DFT results

Task: estimate the PBE0-D3(BJ) result for the gas-phase reaction Ag(NMe2) → Ag + NMe2.
Answer: r(Ag-N), leaving ligand, reactant geometry 2.063 Å, sum of Wiberg-Mayer bond orders to the leaving ligand 0.77, relaxed force constant of the bond that breaks 167 N/m, QTAIM charge of the leaving ligand in the reactant -0.38 e and vertical electronic dissociation energy (unrelaxed fragments) 108 kJ mol⁻¹